First-principles data

Calculations on TaW3Mo4 (space group Pmmm, orthorhombic) (-1.5% biaxial strain parallel to (100)) with EAM (force field) (remark: without LO-TO splitting) yield a top optical phonon of 271 cm-1.
With MACE-MPA-0 (machine-learned potential), we obtain for Ge4S2SeTe (space group Cm, monoclinic) (at 1.5 GPa) a lowest optical phonon at the zone centre (negative if imaginary) of 61.28 cm⁻¹.
Calculations on Fe2Co3Pd (space group P4mm) (on the lattice of Fe2Co3Ni) with SevenNet-0 (machine-learned potential) yield a lowest optical phonon at the zone centre (negative if imaginary) of 65.40 cm⁻¹.
With hybrid DFT (HSE06), we obtain for LaLu2Zn (space group P4mm) a density of states within about 0.2 eV of the Fermi level of 0.910 states/eV per atom, a mean Fermi velocity of 2.848 10⁵ m/s, a shear modulus (Hill average) of 27.16 GPa, a Young's modulus (Hill average) of 67.35 GPa, an elastic constant C11 of 81.03 GPa and an elastic constant C12 of 18.91 GPa.